Simulation summary

HSE06 on r2SCAN geometries predicts that a Zn atom (bonded to 4 O; 3.22 Å from the defect) at interstitial H (charge -1; as H on metal; nearest metals Zn at 1.6 Å, Zn at 1.8 Å, In at 2.7 Å, In at 2.7 Å and Zn at 3.2 Å) in amorphous InGaZnO4 (remark: such values missed their lab check; a learned potential made the glass; usually not the lowest form at this charge; includes a lasting rearrangement of the glass) has a nuclear quadrupole coupling constant C_Q of ⁶⁷Zn of -15.4 MHz.